* monoclinic HfO₂ in P2₁/c, no. 14, pair made of niobium on the hafnium site and lanthanum on the hafnium site, charge -1, spin 1/2, about C1 symmetry, nucleus: Nb with 7 O at 1.97 to 2.27 Å, part of the defect and with the most spin: r2SCAN on HSE06 geometries (remark: transition-metal guests' couplings missed their lab check; the orbital term is left out, and may be large; in a test radical the isotropic part was over 25% off the all-electron value) axial part (A∥ − A_iso)/2 of the niobium-93 hyperfine tensor -89.1 MHz